Calculated properties

Crystal  Symmetry  Case  Functional  Remark  Result
monoclinic HfO2  P21/c  In–N complex (InHf–NO), charge +1, spin 1/2, on the O site with 3 Hf at a mean 2.08 Å, about C1 symmetry, nucleus: Hf with 6 O at 2.05 to 2.24 Å and 1 N at 2.25 Å, 2.25 Å from the atom with the most spin  r2SCAN on HSE06 geometries  -  atomic spin population (Voronoi partitioning) -0.006 electrons
Si  -  Sn–Te complex (SnSi–TeSi), charge +1, spin 1/2, about C3v symmetry, nucleus: Sn with 3 Si at 2.51 to 2.52 Å and 1 Te at 2.83 Å, part of the defect, 4.35 Å from the atom with the most spin  DD-PBE0 on HSE06 geometries  probably depends on the cell's size  atomic spin population (Voronoi partitioning) 0.038 electrons
AlN  -  Si–vacancy complex (SiAl–VN), charge -3, spin 1/2, about Cs symmetry, nucleus: Al with 4 N at 1.83 to 2.03 Å, 2.77 Å from the atom with the most spin  PBEsol on HSE06 geometries  -  atomic spin population (Voronoi partitioning) 0.001 electrons
GaAs  -  As–vacancy complex (AsGa–VGa), charge -2, spin 1/2, about Cs symmetry, nucleus: Ga with 4 As at 2.45 to 2.46 Å, 6.11 Å from the atom with the most spin, mean of 2 alike  HSE  -  atomic spin population (Voronoi partitioning) 0.008 electrons; net s-electron spin within the atom's projector augmented-wave sphere 0.003 electrons; integrated p spin density inside the atomic PAW sphere 0.004 electrons
β-Si3N4  -  Ge–P complex (GeSi–PSi), charge 0, spin 1/2, about C1 symmetry, nucleus: Si with 4 N at 1.74 Å, 4.52 Å from the atom with the most spin  HSE  this charge is never the stable one  atomic spin population (Voronoi partitioning) 0.005 electrons; net s-electron spin within the atom's projector augmented-wave sphere 0.002 electrons; integrated p spin density inside the atomic PAW sphere 0.002 electrons; atomic d spin population ρd (PAW sphere) 0.001 electrons
GaP  -  Pt replacing Ga (PtGa), charge -2, spin 1/2, about Cs symmetry, nucleus: P with 3 Ga at 2.31 to 2.32 Å and 1 Pt at 2.33 Å, 2.33 Å from the atom with the most spin  PBEsol on HSE06 geometries  -  atomic spin population (Voronoi partitioning) 0.025 electrons
monoclinic Ga2O3  -  Si–Zn complex (SiGa–ZnGa), charge +1, spin 1/2, on the Ga site with 4 O at a mean 1.84 Å and the Ga site with 4 O at a mean 1.84 Å, about C1 symmetry, nucleus: Ga with 4 O at 1.82 to 1.87 Å, 3.26 Å from the atom with the most spin  DD-PBE0 on HSE06 geometries  -  atomic spin population (Voronoi partitioning) -0.002 electrons
hexagonal La2O3  P-3m1  F on O's site next to Ge on La's site, charge -1, spin 1/2, on the O site with 4 La at a mean 2.39 Å, about C1 symmetry, nucleus: Ge with 2 O at 1.93 to 1.99 Å and 1 La at 3.24 Å, part of the defect and with the most spin  PBEsol on HSE06 geometries  this charge is never the stable one  atomic spin population (Voronoi partitioning) 0.430 electrons
C  Fd-3m  Be on a lattice site (BeC), charge 0, spin 1, about Cs symmetry, nucleus: C with 3 C at 1.49 to 1.52 Å and 1 Be at 1.64 Å, 2.74 Å from the atom with the most spin  r2SCAN on HSE06 geometries  -  atomic spin population (Voronoi partitioning) 0.138 electrons
3C-SiC  F-43m  Zn on Si's site, 3C polytype, charge 0, spin 1, about C3v symmetry, nucleus: Si with 4 C at 1.84 to 1.90 Å, 3.74 Å from the atom with the most spin, mean of 3 alike  r2SCAN on HSE06 geometries  -  atomic spin population (Voronoi partitioning) 0.005 electrons
HfZrO4  Pc  Ga on Hf's site next to a vacancy of O, polar orthorhombic phase, Hf and Zr in alternate (001) planes, charge +2, spin 1/2, on the O site with 2 Hf and 1 Zr at a mean 2.11 Å, about C1 symmetry, nucleus: Hf with 7 O at 2.01 to 2.41 Å, 2.41 Å from the atom with the most spin  r2SCAN on HSE06 geometries  -  atomic spin population (Voronoi partitioning) -0.008 electrons
cassiterite (SnO2)  -  Nb–Zn complex (NbSn–ZnSn), charge +1, spin 1, about C1 symmetry, nucleus: Nb with 6 O at 1.83 to 2.10 Å, part of the defect, 4.89 Å from the atom with the most spin  PBEsol on HSE06 geometries  not a gapped ground state in this method  atomic spin population (Voronoi partitioning) -0.003 electrons
α-quartz SiO2  P3221  Ga on Si's site next to Mg on Si's site, charge 0, spin 1/2, about C1 symmetry, nucleus: Si with 4 O at 1.58 to 1.72 Å, 2.42 Å from the atom with the most spin  r2SCAN on HSE06 geometries  -  atomic spin population (Voronoi partitioning) 0.002 electrons
GaN  -  Sc–Zn complex (ScGa–ZnGa), charge 0, spin 1/2, about Cs symmetry, nucleus: Sc with 4 N at 2.06 Å, part of the defect, 5.05 Å from the atom with the most spin  r2SCAN on HSE06 geometries  -  atomic spin population (Voronoi partitioning) 0.010 electrons
bixbyite Y2O3  -  F–N complex (FO–NO), charge -1, spin 1/2, about C1 symmetry, nucleus: O with 4 Y at 2.21 to 2.29 Å, 2.25 Å from the atom with the most spin  r2SCAN on HSE06 geometries  this charge is never the stable one  atomic spin population (Voronoi partitioning) 0.067 electrons
zinc-blende InP  F-43m  Si on In's site next to a vacancy of P, charge +1, spin 1/2, about Cs symmetry, nucleus: Si with 3 P at 2.28 Å, part of the defect and with the most spin  DD-PBE0 on HSE06 geometries  -  atomic spin population (Voronoi partitioning) 0.488 electrons